Computed values

1T-tantalum diselenide (space group No. 164) | DFT-r2SCAN | bulk elastic modulus 31 GPa [expt.: TaSe2 (phase not stated): bulk modulus = 44 GPa]
BaSi₃O₇ (space group No. 40) | DFT-r2SCAN | bulk elastic modulus 51 GPa
Ba4Cu3O6(SO4) (space group I-43m) | r²SCAN+U | bulk elastic modulus 96 GPa
TaV₄C₅ (space group No. 87) | DFT-r2SCAN | bulk elastic modulus 313 GPa
Ga₂GeSe₂Br₂ (space group No. 166) | r²SCAN+rVV10 | bulk elastic modulus 26 GPa
Ba₄Al₆O₁₂Te (space group No. 217) | DFT-r2SCAN | bulk elastic modulus 90 GPa
Zr₂₄AsO₄₇ (space group No. 1) | DFT-PBEsol | bulk elastic modulus 177 GPa
Ca₂Nb₃Ge₄ (space group No. 62) | DFT-r2SCAN | bulk elastic modulus 107 GPa
Ti₁₆N₁₇ (space group No. 187) | r²SCAN+rVV10 | bulk elastic modulus 297 GPa
Sn₂B₂O₇ (space group No. 12) | DFT-r2SCAN | bulk elastic modulus 226 GPa
Hf₃Zr₆N (space group No. 36) | DFT-r2SCAN | bulk elastic modulus 111 GPa
Tl₂Ir₂O₇ (thallium iridate) (space group No. 227) | DFT-r2SCAN | bulk elastic modulus 188 GPa
calcium metaborate(I) | r²SCAN+rVV10 | bulk elastic modulus 88 GPa
Rh₄Pd₄Zn₆Te (space group No. 99) | DFT-r2SCAN | bulk elastic modulus 156 GPa
PaPtSn (space group No. 216) | DFT-r2SCAN | bulk elastic modulus 112 GPa
GdSeI (space group No. 59) | r²SCAN+rVV10 | bulk elastic modulus 20 GPa